Calculated properties

ScSn2VO6 (P4/mmm); HSEsol; calculated energy gap: 0.00 eV
GaTiTaO6 (P4_2nm); MACE-MPA-0+D3(BJ) (machine-learned potential); ΔE_f: -2.82 eV per atom
FeSb (P63/mmc); DFT (PBEsol) (remark: doubtful); mass per unit volume: 8.973 g cm⁻³; nearest-neighbor distance averaged over all atoms: 2.527 angstrom; cell parameter a: 3.915 angstrom; c-axis length: 4.953 angstrom; average Sb-site bond length (6 nearest neighbors): 2.577 angstrom [experimental value: density 8.05 g/cm³ (hexagonal, X-ray diffraction), a = 4.09, c = 5.15 Å (B8)]
MnIrB2P2 (P1); DFT (PBEsol); ΔE_f: -0.13 eV per atom
LiAsF6 (R-3), with the lattice vectors of LiPF6; DFT (PBEsol); total (electronic + ionic) dielectric constant: 4.9
Pt2CuPb (Fm-3m); DFT (PBEsol); calculated energy gap: 0.00 eV
ordered LuTa0.5Nb0.5O4 (P2), -0.75% axial strain in the [100] direction; DFT (PBE); orientationally averaged effective hole mass (harmonic average): 1.976 m₀; E_strain: 0.527 meV atom⁻¹; uniaxial stress (tension positive): -1.732 GPa
Au2CuAl (P-6m2), at 4 GPa; PET-MAD-S 1.6 (machine-learned potential); volume per atom: 15.2 Å³/atom
Ta2NbN3 (P-62m); r2SCAN meta-GGA; average DOS within approximately ±0.2 eV of the Fermi level: 0.109 states/eV per atom
SnSi2 (P6/mmm); SevenNet-0 (machine-learned potential) (remark: doubtful: it relaxed to a cell whose proportions differ from the given one's by over 8%); ΔE_f: 0.33 eV per atom
LiHF2 (R-3m); PBEsol+D3(BJ); volume per atom: 8.4 Å³/atom
HfTa3Si2Ge2 (Pm); PET-MAD-S 1.6 (machine-learned potential); lowest optical phonon frequency at Γ (imaginary shown as negative): 98.56 cm^-1
Ga3SbAs2 (P3m1); DFT-LDA; elastic tensor component C44: 35.57 GPa
4H-SiC (P63mc), -3% biaxial strain in the (0001) plane; GFN1-xTB (tight binding); E_strain: 32.90 meV atom⁻¹; mean in-plane stress σ_∥ (positive = tensile): -16.25 GPa
In (I4_1/amd); DFT-LDA; average DOS within approximately ±0.2 eV of the Fermi level: 0.508 states/eV per atom; avg. Fermi velocity v_F: 13.60 10⁵ m/s
Cs2PdCuF6 (Fm-3m); DFT (PBE); volume per atom: 16.2 Å³/atom
ordered In0.75Ga0.25Se0.75S0.25 (P3m1); PET-OMAD-S+D3(BJ) (machine-learned potential); shear modulus (VRH average): 18.08 GPa; Hill-averaged Young's modulus: 46.57 GPa; elastic tensor component C11: 79.02 GPa; elastic tensor component C12: 28.70 GPa; elastic tensor component C13: 18.05 GPa; elastic tensor component C33: 51.52 GPa
Co3NiSi8 (Pmmm); DFT-LDA; average DOS within approximately ±0.4 eV of the Fermi level: 0.266 states/eV per atom
BaZn2PAs (P3m1); HSE06@PBE; calculated energy gap: 1.09 eV
Pb2GaSbO6 (P4/mmm); DFT (PBE); volume per atom: 13.4 Å³/atom
In6PAs4Sb (R3), +1% axial strain in the [1-100] direction; mBJ; calculated energy gap: 0.38 eV
Ge2SbInTe5 (P3m1), P3m1 site ordering, fraction of unlike pairs = 10%; PET-OMat-S (machine-learned potential) (remark: doubtful: it includes the strain energy of another functional's geometry); configurational energy relative to the ordered P3m1 structure containing 20% unlike pairs: 1.402 meV atom⁻¹
ordered ZnS0.5Te0.5 (P-4m2), biaxially strained by -2.25% in the (110) plane; DFT (PBEsol); electron band mass: 0.13 m₀
tetragonal rutile SnO2; r2SCAN0; calculated energy gap: 3.44 eV [experimental value: band gap 3.5 eV (rutile)]
C, sheet; HSEsol (remark: doubtful); vacuum work function: 4.33 eV
Mn3CuO4 (R-3m); SCAN; magnetization M: 1.75 Bohr magnetons per atom
GdIn (Pm-3m); r2SCAN meta-GGA (remark: doubtful); average DOS within approximately ±0.2 eV of the Fermi level: 0.645 states/eV per atom; spin polarization ratio near the Fermi energy: 24.15 %
Al2B2N3Sb (R3m); PBE+D3(BJ); mass per unit volume: 4.497 g cm⁻³; nearest-neighbor distance averaged over all atoms: 1.790 angstrom; cell parameter a: 2.832 angstrom; c-axis length: 38.18 angstrom; average first-shell bond length around the Sb site: 2.395 angstrom
ordered Sc0.5In0.5N (R-3m), biaxially strained by +3% in the (11-20) plane; PET-OMat-S (machine-learned potential); volume per atom: 12.8 Å³/atom
NaLiFe2P2 (P4mm), -0.5% biaxial strain in the (001) plane; PET-MAD-S 1.6 (machine-learned potential); volume per atom: 15.0 Å³/atom
VPdGe (P4/nmm); DFT-LDA (remark: doubtful: it includes the strain energy of another functional's geometry); ΔE_f: -0.29 eV per atom
ordered Mg0.5Cd0.5F2 (Cmmm), biaxially strained by -1.5% in the (010) plane; DFT-LDA; volume per atom: 12.4 Å³/atom